Simulation summary

Crystal  Symmetry  System  Functional  Remark  Result
H transfer from adsorbed N2H4 to adsorbed acac, giving Hacac* + NH2NH*, on Mo(110)  -  Hacac: acetylacetone (enol), acac: acetylacetonate  rev-vdW-DF2  not checked against measurements  reaction energy for separately adsorbed reactants and products -0.02 eV
cubic BAs  -  Cr(B) center  DD-RSH-CAM  -  nearest-neighbour Cr–As distance, charge state +1 2.30 Å; distance of the Cr atom from the lattice site, charge +1 0.20 Å; nearest-neighbour Cr–As distance, charge state 0 2.30 Å; distance of the Cr atom from the lattice site, charge 0 0.13 Å; nearest-neighbour Cr–As distance, charge state -1 2.30 Å; distance of the Cr atom from the lattice site, charge -1 0.12 Å
gas-phase dissociative ionization e⁻ + GeMe(NH2)3 → GeMe(NH2)2⁺ + NH2 + 2 e⁻  -  -  PBE0-D3(BJ)//ωB97X-D3(BJ)  not checked against measurements  reaction threshold energy from thermochemistry at 0 K 9.50 eV
an interstitial O2 molecule in amorphous In-Ga-Zn oxide (In:Ga:Zn = 10:1:1)  -  Fermi level at the conduction band minimum, against O2 gas  HSE06 (relaxed in HSE06)  a learned potential made the glass; not checked against measurements, and a related check on crystals missed; without dispersion  standard deviation σ of ΔEf(q = 0) over sites adjoining voids 0.42 eV; standard deviation σ of ΔEf(q = -1) over sites adjoining voids 0.18 eV; standard deviation σ of ΔEf(q = -2) over sites adjoining voids 0.31 eV
Ge(110):Cl  -  reaction GeH4(g) + Cl* → H* + GeH3Cl(g) (exchange with a surface group; the two bonds swap partners) at a surface Ge atom, A = 1.36 nm² per surface cell  ωB97M-V//r2SCAN+rVV10  not checked against measurements; includes a rearrangement after desorption; includes the strain of a crowded layer  energy required to desorb the gaseous product -1.07 eV
TaC (tantalum carbide)  Fm-3m, cubic  N randomly substituted for C, C-site fraction 12%, overall site fraction 5.8/100, no phonons, direction-averaged  LDA + Kubo-Greenwood on PBEsol geometries  not checked against measurements  residual electrical resistivity 12.6 μΩ cm; specific residual resistivity of the defects ρ0/c 2.2 μΩ cm per % of sites
gaseous ZnCl(NMe3)  -  name: chloro(trimethylamine)zinc  ωB97M-V//ωB97X-D3(BJ)  not checked against measurements  adiabatic ionization energy (AIE) 5.73 eV
low quartz (SiO2)  -  Cu(Si) center, total magnetization (μB): 2 for q = -1, 1 for q = -2  DD-r2SCAN  such values missed their lab check  classical (Franck-Condon) emission energy for radiative electron capture at charge -1 3.55 eV; vertical optical ionization energy, electron to the conduction band, initial charge state -2 5.99 eV; vertical transition energy for radiative hole capture, initial charge state -2 4.59 eV; vertical photoionization energy for hole emission from charge state -1 7.03 eV
gas-phase bond fission of PFBr yielding PBr + F  -  -  r2SCAN-D4//ωB97X-D3(BJ)  not checked against measurements  bond dissociation energy D_0 4.78 eV
a-TiO2 slab with 4.1 surface OH per nm²  -  reaction [C2H5O]* + HfCl4 → Cl* + [C2H5O]HfCl3 at a full inhibitor layer of ethanol (bound by EtOH + OH* → C2H5O* + H2O; 4.1 per nm²), A = 1.46 nm² per cell  HSE06-D3(BJ)//r2SCAN+rVV10  not checked against measurements; one patch of a glass that a learned potential made  E(separated products) − E(separated reactants) -0.08 eV
4H-SiC  P63mc  interstitial H next to interstitial H, 4H polytype, charge -1, spin 1/2, about C1 symmetry  PBEsol on HSE06 geometries  this charge is never the stable one  spin population summed over all C atoms 0.38 electrons; spin population summed over all H atoms 0.40 electrons; spin population summed over all Si atoms 0.22 electrons
Si(100)-2×1:H, with a single H on every dimer atom  -  reaction Mo(C6H6)2 → Mo(C6H6)* + C6H6, A = 1.18 nm² per cell  HSE06-D3(BJ)//r2SCAN+rVV10  not checked against measurements; other bonds change too  energy of desorption of the volatile product 0.48 eV
the reaction PH3* → PH2* + H* on Al/Ni-terminated NiAl(110)  -  -  rev-vdW-DF2  this method missed its lab check  activation energy (Ea) relative to the adsorbed reactant state 0.27 eV; ETS relative to the gas-phase reactant -0.65 eV
fluorinated wurtzite ZnO(10-10), with 11.9 F per nm²  -  -  PBEsol ΔSCF on r2SCAN+rVV10 geometries  its lab check passed, but had no case like this; the surface is metastable, as it has a lower form; its calibration, in a metal, may not carry over  zinc 2p3/2 ionisation energy (interior line, approx. 6 Å below the surface, relative to vacuum, calibrated against a single measured line) 1027.70 eV
zinc-blende InP  F-43m  Ta on In's site  DD-RSH-CAM  -  zero-phonon line energy E_ZPL for capture of an electron by the defect with charge +2 0.91 eV; relaxation energy for electron capture in charge state +2 0.14 eV; mean energy of the phonons coupled to electron capture by a center of charge +2 36 meV; lower-bound estimate of the Huang–Rhys parameter S for electron trapping in charge state +2 3.8; classical barrier height Eb for radiationless electron capture at defect charge +2 1.08 eV; luminescence peak if a centre of charge +2 captures an electron radiatively 0.77 eV
the aqueous conversion of [Sn(C6H5N3)(OH)(H2O)2]⁺ (distorted seesaw, singlet, ligand bound by 1 ring N, protonated at ring N) to [Sn(C6H5N3)(OH)(H2O)]⁺ (trigonal pyramidal, singlet, ligand bound by 1 ring N, protonated at ring N)  -  balanced by liquid water; ligand, in any protonation state: benzotriazole  r2SCAN-D4/SMD//B3LYP-D4 with no outer waters  not checked against measurements  standard Gibbs energy change at 25 °C -7.5 kJ mol⁻¹